DFT results

* organosilicate glass (SiCOH) with two methyl groups to three Si (modelled as Si27C18O45H54), reaction Si-CH3 + HCl → Si-Cl + CH4 of one molecule with one Si-CH3 bond, at one 1.83 Å bond picked for a low transition state, with the attacked Si bonded to 3 O and 1 C, and the leaving C to 3 H and 1 Si at angles of 111°, 111° and 111° to the bond: r²SCAN+rVV10 (remark: this method missed its lab check on reaction energies; the glass is a bond-switching model) ΔG_r (byproduct removed to the gas phase, T = 25 °C, p_i = 1 bar for every gas) -0.84 eV, ΔG_r (byproduct removed to the gas phase, T = 400 °C, p_i = 1 bar for every gas) -0.77 eV, ΔG_r (byproduct removed to the gas phase, T = 900 °C, p_i = 1 bar for every gas) -0.64 eV
* InGaZnO4 in P2/m, Ir on Ga's site, Ga and Zn ordered in rows, charge +1, spin 1/2, about Cs symmetry, nucleus: Zn with 4 O at 1.95 to 2.05 Å, 3.45 Å from the atom with the most spin, mean of 2 alike: hybrid DFT (HSE06) (remark: the isotropic part lacks core polarization) smallest-magnitude principal value of the ⁶⁷Zn hyperfine tensor 5.93 MHz, intermediate-magnitude principal value of the ⁶⁷Zn hyperfine tensor 6.08 MHz, ⁶⁷Zn HFC tensor eigenvalue of greatest magnitude 8.85 MHz
* single Al atom on freestanding 1H-phase WS2 monolayer with both S atoms removed from each of two neighbouring columns, landing site, 77 atoms in the sheet supercell: r²SCAN+rVV10 highest occupied level relative to vacuum on the atom side -5.65 eV, lowest unoccupied molecular orbital (LUMO) energy with respect to the vacuum on the atom's side of the sheet -4.90 eV
* bare Ru(0001) surface, reaction Ru(C6H6)(chd) → C12H13Ru* + H* (by C-H scission; Ru(C6H6)(chd) = (benzene)(1,3-cyclohexadiene)ruthenium) at a full inhibitor layer of aniline (bound by aniline → C6H6N* + ½ H2; 1.9 per nm²), A = 1.57 nm² per cell: rev-vdW-DF2//r²SCAN+rVV10 (remark: not checked against measurements; a spectator ligand has slipped on or left its metal; an unconfirmed saddle; the top may be a constrained point on the way into the layer) apparent barrier (transition state vs. separated reactants) 0.18 eV, transition-state energy relative to the adsorbed state 1.05 eV, inhibitor-induced shift in transition-state energy (inhibited minus uninhibited surface, each at its best site) 2.80 eV
* CH3CH(CH3)NC(CH3)(O)NCH(CH3)CH3(ads) on Cu(111): rev-vdW-DF2 net Bader charge of the adsorbate -1.10 e, adsorption-induced work function change at a coverage of one adsorbate per 1.41 nm² -0.74 eV, largest harmonic frequency of the adsorbed species 3051 cm^-1
* amorphous InZnO_x (In/Zn = 1/1), In atom (bonded to 5 O; 3.05 Å from the defect) at interstitial H (charge -1; as a hydroxyl; nearest metals In at 2.6 Å, In at 2.6 Å, Zn at 2.7 Å, In at 2.7 Å and Zn at 2.7 Å): LAK on r²SCAN geometries (remark: such values missed their lab check, which had only other elements; a learned potential made the glass; the structure isn't a minimum in HSE06; it may ionize in a larger cell; metals trap two of the electrons, and in HSE06 such forms are almost never as stable as charge +1; includes a lasting rearrangement of the glass) C_Q(¹¹⁵In) -300 MHz
* amorphous InGaO_x (In/Ga = 1/1), O atom (bonded to 1 In and 2 Ga; 3.43 Å from the defect) at an O vacancy (charge 0; the missing O was bonded to 3 In and 1 Ga; nearest metals Ga at 1.7 Å, In at 2.0 Å, In at 2.5 Å, In at 2.7 Å and In at 3.2 Å): DFT (r2SCAN) (remark: such values missed their lab check; a learned potential made the glass; it may ionize in a larger cell) C_Q(¹⁷O) 4.95 MHz, electric-field-gradient (EFG) asymmetry η 0.86
* OH-terminated amorphous HfO2 (6.7 OH nm⁻²), reaction Hf(NEtMe)4 → HfC12H32N4(H)* (in which the surface's O-H bond parts, with what it took from the surface in brackets; Hf(NEtMe)4 = tetrakis(ethylmethylamido)hafnium) at a full inhibitor layer of butanethiol (bound by BuSH + OH* → C4H9S* + H2O; 3.3 per nm²), less one molecule per cell,, surface cell area 1.19 nm², p = 10 Pa: transition-state theory on r²SCAN+rVV10 (remark: not checked against measurements; from a constrained structure, not a true saddle; one patch of a glass that a learned potential made; with estimated vibrations) log10 of the frequency factor for reaction of the adsorbed molecule in s⁻¹ at 250 °C 9.4, log k (base 10, k in s⁻¹) for the surface reaction from the adsorbed state at 250 °C 8.8
* Mg/Zr co-substituted wurtzite GaN with cation-site fractions of 4.17% Mg and 4.17% Zr, σ = 0, monodomain, single SQS configuration, Ga44Mg2Zr2N48: DFT (r2SCAN) (remark: the same calculation in r2SCAN+rVV10 missed its lab check) piezoelectric modulus d33 3.4 pm/V, piezoelectric modulus d31 -1.7 pm/V, piezoelectric modulus d15 -3.1 pm/V, d33,f piezo coefficient of a clamped thin film (c-axis direction) 2.51 pm/V
* P42/nmc-phase Hf0.5Zr0.5O2 whose cation sites are 6.25% Gd and whose O sites are 1.56% vacant, the vacancies compensating the dopant, 0 GPa, Hf15Zr15Gd2O63 quasirandom supercell, single configuration: r²SCAN+rVV10 effective CN of Gd 7.8, mean bond length at Gd sites 2.352 Å, effective CN of Hf 6.4, mean bond length at Hf sites 2.124 Å, effective CN of Zr 6.9, mean bond length at Zr sites 2.163 Å
* amorphous SiO2 with 4.1 OH per nm², p-toluidine adsorbed, 1.45 nm² cell: r²SCAN+rVV10 (remark: one patch of a glass that a learned potential made; the slab has a lower form) dipole moment change per cell upon adsorption (positive end outward = positive) 0.04 e Å, ZPE correction to E_ads 0.07 eV, harmonic adsorption entropy at 250 °C and 1 bar -200 J/(mol K)
* gas-phase protolysis Mo(N(CH3)2)4 + HCl → Mo(N(CH3)2)3Cl + HN(CH3)2: ωB97M-V//ωB97X-D3(BJ) (remark: this method missed its lab check on transition metals' reaction enthalpies) H(products) − H(reactants) at 298 K -65.1 kJ mol⁻¹, Δ_rG(100 °C, 1 bar) -81.6 kJ mol⁻¹, Δ_rG(200 °C, 1 bar) -86.1 kJ mol⁻¹, Δ_rG(300 °C, 1 bar) -90.5 kJ mol⁻¹, Δ_rG(400 °C, 1 bar) -94.8 kJ mol⁻¹